Calculated properties

NbZn5Zr4 (space group P4/mmm, #123), (110) surface plane, 7.1 Å thick film / HSEsol / work function Φ: 4.22 eV
RbBe2F5 (space group C2), neutral H interstitial, 32-atom cell / GGA-PBEsol / total spin magnetic moment of the cell: 1 μB / maximum spin magnetic moment on a single atom: 0.781 μB
Co5Se8 (space group F-43m, #216), (001) surface plane, 4.8 Å thick film / LDA (remark: doubtful: it includes the strain energy of another functional's geometry) / surface energy γ: 0.44 J m-2
Ga2GeSe (space group I-42d) / vdW-DF3-opt1 / formation enthalpy: -0.29 eV/atom
Bi3InTe6 (space group Cmc21), (110) surface, 9.6 Å film / r²SCAN / ionization potential: 5.65 eV
InTi5 (space group Amm2, #38), (010) surface plane, 8.8 Å thick film / GGA-PBEsol / work function Φ: 3.44 eV
CCdTi2 (space group P6_3/mmc, #194), neutral cadmium-site vacancy, 32-atom supercell, referenced to the pure elements / MACE-MPA-0 (machine-learned potential) / defect formation energy: 1.50 eV
Cu6Zn5Ge (space group P2/m) / GGA-PBEsol / electronic density of states near the Fermi level (within about 0.4 eV): 0.251 states/eV per atom
Ba3Mg2 (space group P4/mmm, #123), (101) surface plane, 8.4 Å thick film / MS-PBEl (remark: doubtful) / electronic density of states near the Fermi level (within about 0.2 eV): 1.214 states/eV per atom
N2STe2Y4 (space group C2/m, #12) / r²SCAN / average distance from Te to its 6 nearest neighbors: 3.237 Å
Ge11Sn (space group Pm, #6), neutral oxygen interstitial, 24-atom supercell / r²SCAN / electronic density of states near the Fermi level (within about 0.4 eV): 0.035 states/eV per atom
AgCaPdSi2 (space group I-4m2, #119), (100) surface plane, 4.2 Å thick film / r²SCAN (remark: doubtful) / electronic density of states near the Fermi level (within about 0.2 eV): 0.374 states/eV per atom